cubic AlAs, substitutional rhodium on the aluminum site
functional: r²SCAN
remark: this charge state isn't settled
Bader charge of the Rh atom in charge state 0: -0.06 e
Bader charge of the Rh atom in charge state -1: 0.03 e

ordered Ge0.25Si0.75 (P-4m2), substitutional rhodium on the silicon site, ordered alloy, 1c site with 4 Si nearest neighbors at an average distance of 2.36 Å
functional: r²SCAN
remark: may be far off, from a poor partition
Bader charge of the Rh atom in charge state +1: -1.35 e
Bader charge of the Rh atom in charge state 0: -1.38 e
Bader charge of the Rh atom in charge state -1: -1.42 e

ZrO2 (P42/nmc), Rh on Zr's site
functional: r²SCAN
Bader charge of the Rh atom in charge state -3: 0.58 e
Bader charge of the Rh atom in charge state -5: -0.14 e

Rh(111) with an adatom, added Rh atom (originally bonded to 3 Rh) carrying 1 acac, A = 1.55 nm² per surface cell
functional: r2SCAN+rVV10
remark: r2SCAN+rVV10's magnetism here may be an artefact
Rh Bader charge: 0.46 e
overall QTAIM (Bader) charge of the ligands: -0.41 e
displacement of the Rh atom toward the vacuum: 0.02 Å
length of the shortest bond between Rh and a surface atom: 2.50 Å
no. of Rh-surface bonds left: 3